Computed values

SCAN run on Ag₂SiTe₃(010) surface in Imm2, no. 44, 12.9 Å thick film finished: E_vac − EF = 4.79 eV
SOGGA run on AsBa₂GaPd₆ in R3̄m, no. 166, neutral missing Pd atom, 30-atom cell, chemical potentials of the pure elements (remark: doubtful: it includes the strain energy of another functional's geometry) finished: defect formation enthalpy ΔHf = 1.10 eV
r2SCAN run on Ir2Co4Pt in C2 finished: unit-cell edge length a = 4.492 angstrom, unit-cell edge length b = 18.60 angstrom, unit-cell edge length c = 2.688 angstrom, calculated density = 15.05 g/cc, mean nearest-neighbour (NN) spacing = 2.573 angstrom, mean nearest-neighbour (NN) distance of platinum for a coordination number of 12 = 2.654 angstrom
r2SCAN+rVV10 run on PbSe₂Sn in R3m, no. 160, 2D form, 4 layers thick finished: mean nearest-neighbour (NN) spacing = 2.827 angstrom, geometric thickness (center to center of the outermost atoms) = 29.25 angstrom, mean interlayer d-spacing = 7.984 angstrom
HSE06 run on CsHg2InSe4 in I222 finished: computed Eg^dir = 2.465 eV
HSE06 run on Cu₂O₈Ti₃ in C2/m, no. 12, neutral missing Ti atom (site 2 of 2), 26-atom host supercell (remark: not the ground state) finished: computed largest gap near EF = 1.180 eV, computed HOMO-LUMO energy gap ΔEHL = 0.845 eV, total spin moment per cell = 4 μB, maximum site-projected spin moment = 0.973 μB
HSE06 run on CaCuP2, (100) film, about 10 Å thick (on the ordered crystal's own axes) finished: E_vac − EF = 3.88 eV
r2SCAN+rVV10 run on CaMg₄Pd₂(001) surface in P4₂/mnm, no. 136, 8.8 Å thick film (remark: doubtful) finished: mean density of states in a window of roughly ±0.2 eV centred on EF = 0.553 states/eV per atom
LDA run on La₈P₃SbTe₄ in R3̄m, no. 166, neutral missing Te atom (site 2 of 2), 32-atom host supercell finished: mean density of states in a window of roughly ±0.4 eV centred on EF = 0.495 states/eV per atom
r2SCAN run on Ga9NAs8 in P31m, neutral Ga vacancy (site 3 of 4), 36-atom cell finished: displacement d_max of the most displaced host atom = 0.463 angstrom
PBEsol run on Ga₂Mg in I4/mmm, no. 139 finished: incompressibility = 50 GPa
r2SCAN+D3(BJ) run on Br₃Pd in C2/m, no. 12, 2D form, 3 layers thick (remark: doubtful: the cells may differ in a second way, such as a distortion that only some of them made, so their differences needn't come from the stated change) finished: cleaving energy = 0.27 J/m^2
PBEsol run on rhombohedral Bi in R-3m, Co substituting for Bi, 1 in 32 (remark: doubtful: it relaxed to a cell whose proportions differ from the given one's by over 8%) finished: mean density of states in a window of roughly ±0.4 eV centred on EF = 0.476 states/eV per atom
PET-OMat-S (machine-learned potential) run on TaMn4Cr in Amm2 finished: isotropic shear modulus μ (Hill approximation) = 94.03 GPa, isotropic Young's modulus in the Voigt–Reuss–Hill (VRH) scheme = 229.9 GPa, maximum zone-centre phonon frequency ω_max of the modelled cell = 280.2 1/cm, mixing energy relative to TaCr₅ and TaMn₅ in the Cmmm structure = -20.82 meV atom⁻¹, Poisson's ratio from the Hill-averaged bulk and shear moduli = 0.223, vL (polycrystal) = 5.119 km s⁻¹
PBEsol run on BaGa₄Pt₂Rh in R3̄m, no. 166, neutral missing Pt atom, 32-atom cell, chemical potentials of the pure elements finished: defect formation enthalpy ΔHf = 1.98 eV
PBEsol run on CrGeTa, thin (101̄0)-oriented layer, around 12 Å in thickness, indices relative to the ordered structure's axes, outermost Ta exchanged for W finished: mean density of states in a window of roughly ±0.2 eV centred on EF = 0.580 states/eV per atom, spin polarization near the Fermi level = -22.81 %, maximum site-projected spin moment = 2.042 μB